We ran r2SCAN on AgNb3O8 [P21/c] and found that its energy separation ΔE to the next valence band is 0.00 eV.
We ran r2SCAN on cubic Cs4PbU3O12 [Im-3m] and found that its energy separation ΔE to the next valence band is 0.00 eV.
When eulytine (Bi4Si3O12) is calculated with r2SCAN, the energy separation ΔE to the next valence band is 0.00 eV.
We ran r2SCAN on orthorhombic GaIrS [Pmn21] and found that its energy separation ΔE to the next valence band is 0.00 eV.
When orthorhombic Ga2GeSe4 [Cccm] is calculated with r2SCAN, the energy separation ΔE to the next valence band is 0.00 eV.
When orthorhombic C2H8Br2N2Zn [Ima2] is calculated with r²SCAN+rVV10, the energy separation ΔE to the next valence band is 0.00 eV.
When hexagonal CsMgCl3 [P63/mmc] is calculated with r²SCAN+rVV10, the energy separation ΔE to the next valence band is 0.10 eV.
When orthorhombic C3H12F3N [Pnma] is calculated with r²SCAN+rVV10, the energy separation ΔE to the next valence band is 0.00 eV.
When monoclinic PbUO4 [C2/c] is calculated with r2SCAN, the energy separation ΔE to the next valence band is 0.26 eV.
We ran r²SCAN+rVV10 on Fr5O6At [C2/m] and found that its energy separation ΔE to the next valence band is 0.00 eV.
We ran r²SCAN+rVV10 on monoclinic C10H8Br2N2Zn [C2/c] and found that its energy separation ΔE to the next valence band is 0.00 eV.
We ran r²SCAN+rVV10 on trigonal RbBaDyBr6 [P-31c] and found that its energy separation ΔE to the next valence band is 0.00 eV.